Calculated properties

## Co [Fm-3m], vacancy of Co
RPBE results
total magnetization change on defect formation: -1.2 μB